Crystal & Space group & System & Theory & Remark & Result \\
\hline
copper(II) tantalate(001) & P-1 & 17.8-Å-thick slab & rMS-RPBEl & not the ground state & largest on-site spin moment 0.679 Bohr magnetons \\
AlB2-type yttrium disilicide & - & substitutional Be on the Si site (Be$_{\mathrm{Si}}$), substitution level 1/16 & r2SCAN+SOC & - & electronic density of states near the Fermi level (within about 0.4 eV) 0.485 states/eV per atom \\
Ge$_{10}$Si$_{5}$C & P1 & neutral Ge-site vacancy (V$_{\mathrm{Ge}}$) (site 10 of 10), 32-atom supercell, referenced to the pure elements & r2SCAN+SOC & doubtful: it includes the strain energy of another functional's geometry & energy of formation 2.55 eV \\
K2PtCl6-type potassium hexachlorotitanate(IV) & - & (111) surface plane, 22.5-Å-thick slab & TM & - & conduction band minimum below the vacuum level 4.47 eV \\
Cs$_{2}$GeF$_{2}$Br$_{3}$Cl & Fmm2 & - & PET-MAD-S 1.6 (machine-learned potential) & doubtful: the cell and its end members may not have kept one structure & mixing energy relative to Cs$_{2}$GeF$_{2}$Cl$_{4}$ and Cs$_{2}$GeF$_{2}$Br$_{4}$ in the I4/mmm structure 2.413 meV per atom \\
BeAl2Te4 & I-4 & neutral Al vacancy (site 2 of 2), 35-atom cell, from the pure elements & AM05 & doubtful: it includes the strain energy of another functional's geometry & energy of formation 2.29 eV \\
HfZrCN(100) & I-4m2 & 11.5-Å-thick slab & r2SCAN meta-GGA & - & average nearest-neighbour interatomic distance 2.217 Å; vertical distance between the film's topmost and bottommost nuclei 9.357 Å; minimum interatomic distance 2.118 Å \\
Co$_{3}$Cu$_{4}$(100) & I4mm & 3.7-Å-thick slab & r2SCAN meta-GGA & - & electronic density of states near the Fermi level (within about 0.2 eV) 0.646 states/eV per atom; largest on-site spin moment 2.105 Bohr magnetons \\
Sn$_{5}$S$_{8}$Se$_{2}$ & P-3m1 & substitutional Ge on the Sn site (Ge$_{\mathrm{Sn}}$) (site 1 of 3), substitution level 1/15 & HSE06+D3(BJ) & - & substitution energy E$_{sub}$ 0.92 eV \\
In$_{3}$Al$_{3}$N$_{4}$P$_{2}$ & P1 & neutral Al-site vacancy (V$_{\mathrm{Al}}$) (site 2 of 3), 24-atom supercell, referenced to the pure elements & r2SCAN meta-GGA & - & energy of formation 3.46 eV \\
MgY$_{3}$Pd$_{2}$CuAl$_{2}$ & Amm2 & - & r2SCAN meta-GGA & - & unit cell dimension a 3.981 Å; unit-cell parameter b 12.46 Å; lattice constant c 7.318 Å; density ρ 5.686 g/cm^3; average nearest-neighbour interatomic distance 2.737 Å; minimum interatomic distance 2.576 Å \\
AgCu$_{2}$I$_{4}$ & I-4 & substitutional Br on the I site (Br$_{\mathrm{I}}$), substitution level 1/20 & r2SCAN+SOC & - & electronic density of states near the Fermi level (within about 0.4 eV) 0.690 states/eV per atom \\